At the DFT-PBE level, ordered In0.25Al0.75N [Cm, No. 8] shows a theoretical largest gap near E_F of 2.197 eV and a theoretical ε(lowest unoccupied) − ε(highest occupied) of 2.197 eV.

According to HSE06@PBE, ordered Ge0.5Si2.5N4 [Pm, No. 6] has a theoretical largest gap near E_F of 5.764 eV and a theoretical ε(lowest unoccupied) − ε(highest occupied) of 5.764 eV.